DFT results

crystal  space group  method  remark  ΔHf [eV atom⁻¹]
GaHCl  I4/mmm  LDA  -  -0.54
CuAlGe  F-43m  GGA-PBEsol  -  0.07
Pd₃InSnSe₂  R3̄m, no. 166  LDA  -  -0.44
Na₂CdSe₂  P3m1, no. 156  GGA-PBEsol  -  -0.84
TiTaSi₂  Immm, no. 71  OFR2  doubtful: it includes the strain energy of another functional's geometry  -0.38
Zr₂RhZn  Fm3̄m, no. 225  GGA-PBEsol  -  -0.45
CaLa₂Hg₃  P4/mmm, no. 123  r²SCAN  -  -0.59
Ca2Os2SiGeC  Cm  LDA  doubtful: it includes the strain energy of another functional's geometry  -0.47